hexagonal lanthanum oxide (P-3m1, No. 164), C atom occupying an O lattice site (C_{O}), M_tot = 2 μ_B at q = 0, M_tot = 1 μ_B at q = -1; HISS; mass-weighted displacement ΔQ between charge states 0 and -1: 2.41 amu^½ Å; max. atomic displacement, 0/-1: 0.08 Å
polar Pca2_1 Hf0.5Zr0.5O2(001) slab between the (110) faces of two molybdenum electrodes shorted together, t = 8 cation planes, ordered alloy, bcc Mo lattice-matched to the film by strain, abrupt single-domain model, P counted from cubic fluorite and pointing bottom to top, interstitial H between planes 7 and 8 (cation planes, from the bottom), one per 79 Å² of interface, uncharged cell; PBEsol on r²SCAN+rVV10 geometries (remark: not checked against measurements); E_f of the added H vs. H2 at 0 K (uncorrected): 0.05 eV